Computed values

Ag2NO3 [I-42m] by optB86b-vdW => formation energy -0.15 eV/atom